Calculated properties

## clean m-HfO₂(1̄11), surface O atom (bonded to 2 Hf, and to C of the adsorbate; level with the adsorbate-free surface's top heavy atom) beside intact adsorbed dicobalt hexacarbonyl tert-butylacetylene, adsorbed at a surface density of 0.76 × 10¹⁴ per cm²
HSE06 ΔSCF on r²SCAN+rVV10 geometries results
remark: its lab check passed, but had no case like this; at best metastable, as a reacted form is lower
BE(O 1s) relative to E_vac of the surface prior to adsorption (single-line experimental calibration): 536.67 eV
O 1s core-level shift with respect to the substrate line: 1.19 eV

## hydroxylated bixbyite In₂O₃(111) surface with 3.4 bridging OH groups per nm², O atom (in C2H3O2; bonded to C, and to In of the surface) of reacted acetic acid (split into C2H3O2 (on In) and H (on O)), adsorbed at a surface density of 0.56 × 10¹⁴ per cm²
HSE06 ΔSCF on r²SCAN+rVV10 geometries results
remark: other products may be lower
BE(O 1s) relative to E_vac of the surface prior to adsorption (single-line experimental calibration): 536.11 eV
O 1s core-level shift with respect to the substrate line: 2.29 eV

## hydroxyl-covered wurtzite-type ZnO(0001) bearing 5.6 bridge-bonded OH groups per square nanometer, surface O atom (bonded to Zn, and to Si of the adsorbate; accepting an H bond from O; 0.6 Å above the adsorbate-free surface's top heavy atom) beside reacted SiHCl3 (split into Cl2HSi (on O) and Cl (on Zn)), adsorbed at a surface density of 0.92 × 10¹⁴ per cm²
PBEsol ΔSCF on r²SCAN+rVV10 geometries results
remark: its lab check passed, but had no case like this; the slab has an unscreened polarization field; the slab's own field lowers the top's lines by roughly 0.2 eV against the substrate's; other products may be lower
BE(O 1s) relative to E_vac of the surface prior to adsorption (single-line experimental calibration): 534.26 eV
O 1s core-level shift with respect to the substrate line: 0.74 eV

## SiO₂(101) (α-cristobalite, single SiOH: 4.9 nm⁻²), O atom (in C6H16HfN2O; bonded to Hf; accepting 2 H bonds from O) of the adsorbed product of the step O-Hf(NEtMe)3* + O → O-HfO(NEtMe)2* + NEtMe (earlier: Hf(NEtMe)4 binds at O-H and loses NEtMe as HNEtMe), adsorbed at a surface density of 0.61 × 10¹⁴ per cm²
PBEsol ΔSCF on r²SCAN+rVV10 geometries results
remark: its lab check passed, but had no case like this; the product may have lower forms
BE(O 1s) relative to E_vac of the surface prior to adsorption (single-line experimental calibration): 535.10 eV
O 1s core-level shift with respect to the substrate line: -2.84 eV

## hydroxylated rutile SnO₂(110), 4.7 OH_t and 4.7 OH_b per nm², O atom (in CHO2; bonded to C; accepting an H bond from O) of the adsorbed product of the step OH* + HCOOH → O2CH* + H2O, adsorbed at a surface density of 0.78 × 10¹⁴ per cm²
PBEsol ΔSCF on r²SCAN+rVV10 geometries results
remark: its lab check passed, but had no case like this; the product may have lower forms
BE(O 1s) relative to E_vac of the surface prior to adsorption (single-line experimental calibration): 537.25 eV
O 1s core-level shift with respect to the substrate line: 1.31 eV

## amorphous Ta₂O₅ with 4.7 OH groups/nm², surface O atom (bonded to 2 Ta; 1.9 Å below the adsorbate-free surface's top heavy atom) beside the adsorbed product of the step O-Ti(NMe2)3* + H2O → O-Ti(NMe2)2(OH)* + HNMe2 (earlier: Ti(NMe2)4 binds at O-H and loses NMe2 as HNMe2), adsorbed at a surface density of 0.79 × 10¹⁴ per cm²
HSE06 ΔSCF on r²SCAN+rVV10 geometries results
remark: its lab check passed, but had no case like this; one small patch, and a learned potential made the glass; the surface is metastable, as it has a lower form; the product may have lower forms
BE(O 1s) relative to E_vac of the surface prior to adsorption (single-line experimental calibration): 534.99 eV
O 1s core-level shift with respect to the substrate line: -0.33 eV

## hydroxylated monoclinic ZrO₂(001) surface (7.5 bridging OH/nm²), surface O atom (bonded to 2 Zr, and to Hf of the adsorbate; 0.3 Å below the adsorbate-free surface's top heavy atom) beside the adsorbed product of the step O-Hf(C5H5)(NMe2)2* + H2O → O-Hf(C5H5)(NMe2)(OH)* + HNMe2 (earlier: HfCp(NMe2)3 binds at O-H and loses NMe2 as HNMe2), adsorbed at a surface density of 0.93 × 10¹⁴ per cm²
r²SCAN ΔSCF on r²SCAN+rVV10 geometries results
remark: its lab check passed, but had no case like this; the product may have lower forms
BE(O 1s) relative to E_vac of the surface prior to adsorption (single-line experimental calibration): 535.00 eV
O 1s core-level shift with respect to the substrate line: -0.03 eV
initial-state component of the O 1s binding energy shift with respect to the substrate line: -0.10 eV
final-state contribution to the O 1s core-level shift relative to the substrate peak: 0.07 eV

## Co(0001) (clean surface), O atom (in C11H10Co2O5; bonded to C; O-C 1.18 Å) of the adsorbed product of the step CCTBA → CO* + C11H10Co2O5* (CCTBA dissociates at its Co-C bond), adsorbed at a surface density of 1.19 × 10¹⁴ per cm²
RPBE ΔSCF on r²SCAN+rVV10 geometries results
remark: its lab check passed, but had no case like this; the product may have lower forms
EB(O 1s) (EF = 0, calibrated to one experimental line): 531.17 eV

## pristine bixbyite-type Y₂O₃(111), surface O atom (bonded to 3 Y, and to Si of the adsorbate; 0.2 Å above the adsorbate-free surface's top heavy atom) beside reacted SiMe3Cl (split into C3H9Si (on O and Y) and Cl (on Y)), adsorbed at a surface density of 0.52 × 10¹⁴ per cm²
HSE06 ΔSCF on r²SCAN+rVV10 geometries results
remark: its lab check passed, but had no case like this; other products may be lower
BE(O 1s) relative to E_vac of the surface prior to adsorption (single-line experimental calibration): 535.63 eV
O 1s core-level shift with respect to the substrate line: 1.88 eV

## W(110)-(2×1)-O (θ = 1/2, 3-fold hollow sites), surface O atom (bonded to 2 W, and to Hf of the adsorbate; 0.5 Å above the adsorbate-free surface's top heavy atom) beside the adsorbed product of the step HfCl4 → HfCl3* + Cl*, adsorbed at a surface density of 0.88 × 10¹⁴ per cm²
PBEsol ΔSCF on r²SCAN+rVV10 geometries results
remark: its lab check passed, but had no case like this; the product may have lower forms
EB(O 1s) (EF = 0, calibrated to one experimental line): 530.95 eV

## bare β-Ga₂O₃ (010) surface, surface O atom (bonded to 2 Ga, and to Ga of the adsorbate; 0.3 Å above the adsorbate-free surface's top heavy atom) beside reacted GaMe3 (split into C2H6Ga (on O) and CH3 (on Ga)), adsorbed at a surface density of 0.73 × 10¹⁴ per cm²
r²SCAN ΔSCF on r²SCAN+rVV10 geometries results
remark: its lab check passed, but had no case like this; the surface is metastable, as it has a lower form; other products may be lower
BE(O 1s) relative to E_vac of the surface prior to adsorption (single-line experimental calibration): 537.24 eV
O 1s core-level shift with respect to the substrate line: 0.90 eV
initial-state component of the O 1s binding energy shift with respect to the substrate line: 0.98 eV
final-state contribution to the O 1s core-level shift relative to the substrate peak: -0.08 eV

## Si(100)-(2×1) with one OH and one H coadsorbed on each dimer in a non-alternating arrangement along the row, O atom (in a molecule with no bond to the surface; bonded to C; accepting an H bond from O) of intact adsorbed CF3COOH, adsorbed at a surface density of 0.85 × 10¹⁴ per cm²
PBEsol ΔSCF on r²SCAN+rVV10 geometries results
remark: the surface is metastable, as it has a lower form; at best metastable, as a reacted form is lower; less sure, as electrons probably drifted into a level that the hole pulls down
BE(O 1s) relative to E_vac of the surface prior to adsorption (single-line experimental calibration): 537.36 eV